Simulation summary

Task: estimate the transition-state theory on r2SCAN+rVV10 result for one HCl molecule in a-GeS2 (at one cell's bottleneck, centred 2.56 Å from the nearest atom of the undisturbed glass, closest contact H to S 1.97 Å) (remark: not checked against measurements; a learned potential made the glass; may hold only below about 10^4 Pa; for the intact gas, which may also react with the glass; uncertain by an order of magnitude or more; a real film may be far more permeable).
Answer: common logarithm of that cell's permeation coefficient in mol/(m s Pa) for a dilute gas at 25 °C -25.9